Computed values

## (CH3)3CN-precovered Mo(110) (2.9 (CH3)3CN per nm²) with adsorbed (CH3)3CNH2, lateral cell area: 1.75 nm²
rev-vdW-DF2 results
shortest N–Mo bond length between adsorbate and surface: 2.40 Å
longest intra-adsorbate C-C bond length: 1.54 Å
intra-adsorbate C–N bond length: 1.50 Å